Simulation summary

Formula  Space group  Method  Calculated least direct gap [eV]
LiCaYF6  P-3, no. 147  HSE06  10.49
La3Re2O10  C2/m, no. 12  PBE  0.33
K2PoO3  P6_3, no. 173  HSE06  5.11
NH4H2PCl2  C2/m, no. 12  r²SCAN+D4  4.19